At the SevenNet-0 (machine-learned potential) level, BaPb3Al2Nb2O12 (I4mm) shows a formation energy of -2.3 eV per atom.
At the DFT-LDA level, SrPd2Ge2 (I4/mmm) shows a formation energy of -0.8 eV per atom.
At the DFT (PBE) level, Fe3NiB4 (Pm) shows a formation energy of -0.3 eV per atom.
According to DFT-LDA, ordered Ge0.5Sn0.5O2 (Pmn21) has a formation energy of -1.9 eV per atom.
According to rSCAN, Li2PdH2 (I4/mmm) (remark: doubtful: it includes the strain energy of another functional's geometry) has a formation energy of -0.5 eV per atom.
At the PBE+U level, Ag2MnInF7 (Imma) shows a formation energy of -2.3 eV per atom.
According to DFT (PBE), perovskite-type Sc3BIn has a formation energy of -0.4 eV per atom.
According to PBE+U, V2Se2O11 (C2/c) has a formation energy of -1.6 eV per atom.
According to optB88-vdW, ordered Hf0.75Ti0.25Se2 (C2/m) has a formation energy of -1.4 eV per atom.
According to rSCAN, Ca2ScNbO6 (P4/mmm) has a formation energy of -3.2 eV per atom.
At the DFT (r2SCAN) level, CuInSn2O6 (Amm2) shows a formation energy of -1.2 eV per atom.
At the vdW-DF-cx level, tantalum ditelluride (P63/mmc) (remark: doubtful: it includes the strain energy of another functional's geometry) shows a formation energy of -0.3 eV per atom.
At the RPBE level, Cu3Ga3Sn2 (P4mm) (remark: doubtful: it includes the strain energy of another functional's geometry) shows a formation energy of 0.1 eV per atom.
According to PBE+U, K2Fe2O3F2 (C2/m) has a formation energy of -2.2 eV per atom.
According to DFT (r2SCAN), Ti3WSi8 (Amm2) has a formation energy of -0.2 eV per atom.
At the DFT (PBEsol) level, InAgO (Cmme) shows a formation energy of -0.3 eV per atom.